Calculated properties

## Hf$_{7}$TiC$_{8}$ (R$\bar{3}$m)
r2SCAN+SOC results
density of states within about 0.4 eV of the Fermi level: 0.126 states/eV per atom

## SrCrF6 (R-3m), (11-20) surface, 10.7 Å film
DFT-PBEsol results
density of states within about 0.2 eV of the Fermi level: 0.877 states/eV per atom
largest spin moment on one atom: 1.732 μB

## Ti2VSi3 (Amm2), (010) surface, 5.6 Å film
DFT (LDA) results
work function: 4.74 eV

## Si$_{11}$C (Pmm2), neutral vacant Si site (site 7 of 7), 48 atoms per supercell
DFT-PBEsol results
mean outward shift of the defect site's first shell of neighbours: 0.158 Å
largest shift of a host atom: 0.605 Å

## MgCu$_{9}$In$_{2}$ (C2/m), neutral vacant Cu site (site 2 of 3), 36-site supercell, all Δμ = 0 relative to the elemental phases
vdW-DF2 results
remark: doubtful: it includes the strain energy of another functional's geometry
formation energy: 0.25 eV

## La$_{2}$Cu$_{3}$GaGe$_{4}$ (P$\bar{4}$m2), neutral Cu on the Ge site (site 1 of 3), 30 atoms per supercell
DFT-r2SCAN results
density of states within about 0.4 eV of the Fermi level: 0.288 states/eV per atom

## La$_{4}$YGa$_{5}$ (P4/mmm)
DFT-HSE06 results
calculated band gap: 0.00 eV

## ScAuSnS$_{4}$ (Imma)
DFT-PBEsol results
shear modulus (Hill average): 23.15 GPa
Young's modulus (Hill average): 63.49 GPa
highest zone-centre vibration of the computed cell: 365.8 cm⁻¹
Poisson's ratio (Hill average): 0.371
longitudinal speed of sound in a polycrystal: 4.567 km/s
transverse speed of sound in a polycrystal: 2.068 km/s

## V$_{2}$W$_{3}$CN$_{4}$ (Amm2), O substituting for N (site 3 of 4), 1/20 substitution
DFT-r2SCAN results
lattice constant a: 2.777 Å
lattice constant b: 2.839 Å
lattice constant c: 24.43 Å
mean distance from the doped site to its 6 nearest neighbours: 2.162 Å
change in volume per atom: 0.170 %

## CrNi5 (P4/mmm)
MEAM (force field) results
remark: without LO-TO splitting
highest zone-center phonon frequency: 309 cm⁻¹

## RuAgO4 (P-1), (010) surface, 4.8 Å film
DFT-r2SCAN results
density of states within about 0.2 eV of the Fermi level: 0.214 states/eV per atom

## AgNCO (P21/m), Pt substituting for Ag, 1 in 8
r2SCAN+D3(BJ) results
lattice constant a: 3.259 Å
lattice constant b: 6.033 Å
lattice constant c: 5.831 Å
mean distance from the doped site to its 2 nearest neighbours: 1.967 Å
change in volume per atom: 0.936 %

## WRh$_{3}$ (P6$_{3}$/mmc), Zr substituting for W, 1/6 substitution
DFT-HSE06 results
substitution energy: -2.23 eV

## Y$_{2}$Rh$_{3}$Si (P6$_{3}$/mmc)
SG4 results
remark: doubtful: it includes the strain energy of another functional's geometry
formation energy: -0.96 eV per atom

## In$_{2}$TeSe (R$\bar{3}$m)
WC results
calculated band gap: 0.00 eV

## Nb2Cu (I4/mcm), (100) surface, 12.5 Å film
r2SCAN+SOC results
work function: 3.73 eV

## Sc3Ti2TaN6 (C2/m), V substituting for Ti, 1 in 6
DFT-HSE06 results
density of states within about 0.4 eV of the Fermi level: 0.228 states/eV per atom
spin polarisation near the Fermi level: 2.27 %
net spin moment of the cell: 2.187 μB

## tetragonal SiS$_{2}$, Fe substituting for Si, 1/8 substitution
DFT-HSE06 results
lattice constant a: 5.651 Å
lattice constant c: 8.578 Å
mean distance from the doped site to its 4 nearest neighbours: 2.219 Å
change in volume per atom: 1.004 %

## Rb2SrZn2Se3S (Cm)
WC results
remark: doubtful: it includes the strain energy of another functional's geometry
energy of mixing from Rb2SrZn2S4 and Rb2SrZn2Se4 in the C2/m structure: 8.897 meV/atom

## ScFe4P2 (P42/mnm), (001) surface, 8.8 Å film
DFT-r2SCAN results
density of states within about 0.2 eV of the Fermi level: 0.687 states/eV per atom
spin polarisation near the Fermi level: -37.92 %
largest spin moment on one atom: 2.651 μB

## chalcopyrite CdSnP$_{2}$, Ta substituting for Sn, 1/8 substitution
Hartree-Fock results
calculated gap between filled and empty levels: 6.614 eV

## cubic SrTiO$_{3}$, Mn substituting for Ti, 1/8 substitution
DFT-r2SCAN results
lattice constant a: 3.899 Å
mean distance from the doped site to its 6 nearest neighbours: 1.915 Å
change in volume per atom: -1.115 %

## Ca2PtGe3 (P6/mmm), Na substituting for Ca (next to 8 Ge and 4 Pt), 1 in 8
DFT-r2SCAN results
lattice constant a: 8.438 Å
lattice constant c: 4.252 Å
mean distance from the doped site to its 12 nearest neighbours: 3.233 Å
change in volume per atom: 0.352 %

## Zr2S3 (C2/m), neutral Zr vacancy (site 1 of 3), 30-atom cell, S-rich
DFT-PBEsol results
formation energy: -0.83 eV

## Hf$_{2}$NbC$_{3}$ (P$\bar{3}$m1), Sc substituting for Nb, 1/4 substitution
DFT-HSE06 results
density of states within about 0.4 eV of the Fermi level: 0.149 states/eV per atom

## Cu3O2F2 (P21/c), (010) surface, 12.0 Å film
PBEsol+DMFT results
calculated band gap: 3.53 eV

## Mg$_{4}$In$_{4}$Sn (I4/mmm), (001) slab, d$_{slab}$ = 8.8 Å
DFT-PBEsol results
calculated band gap: 0.00 eV

## MnPt14Pd (P4/mmm), neutral Pt vacancy (site 3 of 5), 32-atom cell, from the pure elements
PET-OMat-S (machine-learned potential) results
formation energy: 1.09 eV

## PdFePt$_{5}$ (Cm)
EAM (force field) results
shear modulus (Hill average): 68.50 GPa
Young's modulus (Hill average): 189.6 GPa
highest zone-centre vibration of the computed cell: 222.1 cm⁻¹
Poisson's ratio (Hill average): 0.384
longitudinal speed of sound in a polycrystal: 4.385 km/s
transverse speed of sound in a polycrystal: 1.906 km/s

## C15 TiCr$_{2}$, Ru substituting for Cr, 1/16 substitution
DFT-PBEsol results
density of states within about 0.4 eV of the Fermi level: 0.700 states/eV per atom

## Cs2ZnPo2 (C2/c), Ga substituting for Zn, 1 in 6
optB88-vdW results
remark: doubtful: the moment doesn't fit the electron count, so bands are partly filled on this k-mesh
calculated widest gap near the Fermi level: 1.005 eV
calculated gap between filled and empty levels: 0.000 eV

## Nb$_{15}$In (Pm$\bar{3}$m)
r2SCAN+D3(BJ)-ATM results
density of states within about 0.4 eV of the Fermi level: 1.060 states/eV per atom